r2SCAN-D4//PBE0-D3(BJ) gives the gas-phase reaction TiMe4 + HF → TiMe3F + CH4 (remark: not checked against measurements) a reaction enthalpy at 298 K of -237.4 kJ/mol.

r2SCAN+rVV10 gives wurtzite Zn0.67Mg0.33O with Y on 4.17% of the cation sites and compensating vacancies on 2.08% of the cation sites (stress-free, one quasi-random Zn29Mg16Y2O48 cell) a mean Born effective charge of Zn (perpendicular to c) of 2.01 e, a mean Born effective charge of Zn (along c) of 2.05 e, a mean Born effective charge of Mg (perpendicular to c) of 1.88 e, a mean Born effective charge of Mg (along c) of 1.98 e, a mean Born effective charge of Y (perpendicular to c) of 3.32 e and a mean Born effective charge of Y (along c) of 3.66 e.

scalar-relativistic MP2 gives a free pair of neutral fluorine and rhenium atoms (lowest-energy state found, with respect to the isolated atoms) (remark: not checked against measurements; lacks spin-orbit coupling, which matters here) an interaction energy (1.4 Å apart) of 2.871 eV, an interaction energy (1.5 Å apart) of -0.811 eV and an interaction energy (1.6 Å apart) of -2.800 eV.

PBE0-D3(BJ) predicts that gaseous Fe(dmap)3 (dmap: 1-dimethylamino-2-propoxo) has a dipole moment of 0.91 D, a HOMO energy of -6.07 eV, a calculated HOMO-LUMO gap of 4.74 eV, a zero-point energy of 1359.7 kJ/mol, a standard entropy at 298 K of 752 J/(mol K) and a harmonic wavenumber of the strongest infrared band of 3002 cm-1.

HSE06 (partly with r2SCAN force constants) + T-matrix and Boltzmann transport gives a molybdenum dopant on a hafnium site (MoHf) in monoclinic hafnium(IV) oxide (+2 charge state, 1 × 10²⁰ defects per cm³, excluding scattering by free carriers, isotropic average) (remark: the same calculation in r2SCAN missed its lab check on dopants that give free carriers; the host's anharmonic force constants fit less well than usual) a lattice thermal conductivity at 300 K (with only the defect's mass change) of 12.6 W/(m K).

DFT (r2SCAN) predicts that an O atom (bonded to 3 In and 1 Zn; 2.24 Å from the defect) at interstitial H (charge +1; as a hydroxyl; nearest metals Zn at 2.3 Å, Zn at 2.4 Å, Zn at 2.4 Å, In at 2.5 Å and Ga at 3.0 Å) in a-InGaZnO (In:Ga:Zn = 4:2:3) (remark: such values missed their lab check; a learned potential made the glass) has a quadrupole coupling C_Q of ¹⁷O of 2.03 MHz and a field-gradient asymmetry η of 0.53.

rev-vdW-DF2 gives the H-transfer step from adsorbed CHOH to the W(110) surface, CHOH* → COH* + H* a C-H distance in the transition state (breaking bond) of 1.32 Å, a magnitude of the transition state's imaginary frequency (rigid slab) of 150 cm-1, a net Bader charge on the adsorbate in the transition state of -0.83 e and a zero-point correction to the forward barrier of -0.08 eV.

hybrid DFT (HSE06) predicts that a calcium dopant on a gallium site (CaGa) in monoclinic gallium sesquioxide (4i Wyckoff site, 6 O neighbours, mean distance 2.00 Å) (remark: a lower state may be missing; not checked against measurements) has a zero phonon line (electron capture at charge 0) of 3.49 eV, a relaxation energy (electron capture at charge 0) of 1.24 eV, a mean phonon energy (electron capture at charge 0) of 58 meV, a lower bound on the Huang Rhys factor (electron capture at charge 0) of 21.4, a classical barrier to nonradiative capture (electron capture at charge 0) of 1.03 eV and an emission peak if radiative (electron capture at charge 0) of 2.26 eV.